Calculated properties

| compound | case | functional | remark | result |
|---|---|---|---|---|
| atomic zinc overlayer on the ruthenium (0001) surface | periodic surface cell of 1.02 square nanometres | rev-vdW-DF2 | not checked against measurements | average adsorption energy per adsorbate at a coverage of 1.0 nm⁻² (negative if bound) -1.64 eV; average adsorption energy per adsorbate at a coverage of 15.7 nm⁻² (negative if bound) -1.91 eV |
| Mo(111) slab with an AlCl adsorbate layer | periodic surface cell of 1.2 square nanometres | rev-vdW-DF2 | not checked against measurements | average adsorption energy per adsorbate at a coverage of 2.5 nm⁻² (negative if bound) -3.59 eV; average adsorption energy per adsorbate at a coverage of 3.3 nm⁻² (negative if bound) -3.61 eV; average adsorption energy per adsorbate at a coverage of 4.2 nm⁻² (negative if bound) -3.58 eV; average adsorption energy per adsorbate at a coverage of 5.0 nm⁻² (negative if bound) -3.51 eV; average adsorption energy per adsorbate at a coverage of 5.8 nm⁻² (negative if bound) -3.46 eV; average adsorption energy per adsorbate at a coverage of 7.5 nm⁻² (negative if bound) -3.28 eV |
| an adlayer of CH3 on Rh(211) | 1.07 nm² cell | RPBE//rev-vdW-DF2 | - | average adsorption energy per adsorbate at a coverage of 0.9 nm⁻² (negative if bound) -1.88 eV; average adsorption energy per adsorbate at a coverage of 2.8 nm⁻² (negative if bound) -1.88 eV; average adsorption energy per adsorbate at a coverage of 5.6 nm⁻² (negative if bound) -1.62 eV; average adsorption energy per adsorbate at a coverage of 7.5 nm⁻² (negative if bound) -1.52 eV; average adsorption energy per adsorbate at a coverage of 8.4 nm⁻² (negative if bound) -1.40 eV; average adsorption energy per adsorbate at a coverage of 9.4 nm⁻² (negative if bound) -1.28 eV |